DFT results

[DFT (r2SCAN)] monoclinic CaMg₂Ga₄ (C2/c, #15): wavelength of the reflectance dip = 490 nm, R at the reflectance dip = 57 %
[DFT (r2SCAN)] rhombohedral LaIrZnAl (R3m, #160): wavelength of the reflectance dip = 520 nm, R at the reflectance dip = 45 %
[DFT (r2SCAN)] ErMg₂ Laves phase: wavelength of the reflectance dip = 550 nm, R at the reflectance dip = 46 %
[r2SCAN+rVV10] rhombohedral CaCu (R3̄m, #166): wavelength of the reflectance dip = 410 nm, R at the reflectance dip = 37 %
[DFT (r2SCAN)] LaMgAg4Al2 (R-3m): wavelength of the reflectance dip = 450 nm, R at the reflectance dip = 46 %
[DFT (r2SCAN)] WNi2Ir2 (C2/m): wavelength of the reflectance dip = 520 nm, R at the reflectance dip = 59 %
[DFT (r2SCAN)] hexagonal TmAgSn (P6₃mc, #186): wavelength of the reflectance dip = 410 nm, R at the reflectance dip = 44 %
[DFT (r2SCAN)] Ce6Mg23Si (Fm-3m): wavelength of the reflectance dip = 580 nm, R at the reflectance dip = 58 %
[r2SCAN+rVV10] orthorhombic Y₃AsTe₂ (Immm, #71): wavelength of the reflectance dip = 630 nm, R at the reflectance dip = 17 %
[DFT (r2SCAN)] rhombohedral BaMg₂Au₂Ga₂ (R3̄m, #166): wavelength of the reflectance dip = 460 nm, R at the reflectance dip = 43 %
[DFT (r2SCAN)] B2 YbAu: wavelength of the reflectance dip = 460 nm, R at the reflectance dip = 29 %
[DFT (r2SCAN)] B2 MgTl (Pm-3m): wavelength of the reflectance dip = 550 nm, R at the reflectance dip = 25 %
[DFT (r2SCAN)] cubic La₆Pt₁₃Zn₄ (Im3̄m, #229): wavelength of the reflectance dip = 420 nm, R at the reflectance dip = 42 %
[DFT (r2SCAN)] orthorhombic Ca₃Ga₄Ge₄ (Immm, #71): wavelength of the reflectance dip = 470 nm, R at the reflectance dip = 58 %
[DFT (r2SCAN)] tetragonal Sc₂BiN (P4/nmm, #129): wavelength of the reflectance dip = 690 nm, R at the reflectance dip = 40 %
[DFT (r2SCAN)] Co3AuAl4 (P4/mmm): wavelength of the reflectance dip = 700 nm, R at the reflectance dip = 34 %
[DFT (r2SCAN)] monoclinic Sr₂Ca₃Pt₂ (C2/m, #12): wavelength of the reflectance dip = 400 nm, R at the reflectance dip = 29 %
[DFT (r2SCAN)] YScRh2 (P4/mmm): wavelength of the reflectance dip = 450 nm, R at the reflectance dip = 30 %
[DFT (r2SCAN)] rhombohedral Mg₄IrAg₂ (R3̄m, #166): wavelength of the reflectance dip = 720 nm, R at the reflectance dip = 56 %
[DFT (r2SCAN)] orthorhombic ScNiZn (Cmcm, #63): wavelength of the reflectance dip = 420 nm, R at the reflectance dip = 47 %
[DFT (r2SCAN)] rhombohedral Hf₂MoAl₃ (R3̄m, #166): wavelength of the reflectance dip = 480 nm, R at the reflectance dip = 46 %
[DFT (r2SCAN)] monoclinic ScCuZn₃ (P2₁/m, #11): wavelength of the reflectance dip = 450 nm, R at the reflectance dip = 46 %
[DFT (r2SCAN)] BaPdZnSi2 (I-4m2): wavelength of the reflectance dip = 530 nm, R at the reflectance dip = 40 %
[DFT (r2SCAN)] tetragonal SrCu₄Zn₉ (I4/mcm, #140): wavelength of the reflectance dip = 390 nm, R at the reflectance dip = 55 %